{"compound": "TaTi3Si4", "space_group": "Pmmm", "system": "+1.6% biaxial strain in the (001) plane, other dimensions held", "method": "DFT (r2SCAN)", "calculated bandgap energy [eV]": 0.0}